First-principles data

[LDA] Ni5Cu (P4/mmm), on the lattice of Ni5Ag: magnetic moment per atom = 0.47 Bohr magnetons per atom
[vdW-DF] HfZrNi4 (F-43m): formation energy = -0.44 eV/atom
[PBEsol] BaEu4Y (P4/mmm): lattice parameter a = 3.830 Å, lattice parameter c = 15.90 Å, density ρ = 5.940 g/cm³, mean nearest-neighbour distance = 3.663 Å
[SevenNet-0 (machine-learned potential)] BaMgAu2Sn (I-4m2): formation energy = -0.67 eV/atom